Simulation summary

We ran r2SCAN on Mg₂TeH₂ (space group #139) and found that its energy of formation is -0.37 eV/atom.
We ran HISS on ZrTa₂C (space group #65) (-1% biaxial strain in the (001) plane) and found that its theoretical band gap is 0.00 eV.
When CdNiSnSe₄ (space group #82) is calculated with PBEsol+DMFT (remark: not the ground state), the largest lasting moment of a d shell in the paramagnet is 0.785 μB, the largest instantaneous moment of a d shell is 1.138 μB and the mass enhancement of the quasiparticles is 1.738.
When RbCsAg4P2 (space group I-4m2) is calculated with rev-vdW-DF2, the mean electron mass is 0.26 m_e.